Calculated properties

When Sc<sub>2</sub>Ge<sub>2</sub>Se<sub>3</sub>S<sub>2</sub> (P-3m1) is calculated with PBE0 (remark: doubtful: it includes the strain energy of another functional's geometry), the energy of mixing from Sc2Ge2Se5 and Sc2Ge2S5 in the P-3m1 structure is 18.44 meV/atom.

We ran PET-OMat-S (machine-learned potential) on Sc2Ge2SeS4 (P3m1) (remark: doubtful: it includes the strain energy of another functional's geometry) and found that its energy of mixing from Sc2Ge2Se5 and Sc2Ge2S5 in the P-3m1 structure is 16.96 meV/atom.